At the r2SCAN on r2SCAN+rVV10 geometries level, a surface Mo atom (bonded to H, O and 10 Mo, and to Cl of the adsorbate; 1.1 Å below the adsorbate-free surface's top heavy atom) beside reacted HCl (split into Cl (on Mo) and H (on Mo)) on Mo(110)-(2×1) with 0.5 ML of O in threefold hollow sites (coverage 0.89 per nm²) (remark: other products may be lower) shows an initial-state Bader charge of Mo (no core hole) of 0.64 e and a Bader charge of Mo with the core hole (hole charge included) of 0.18 e.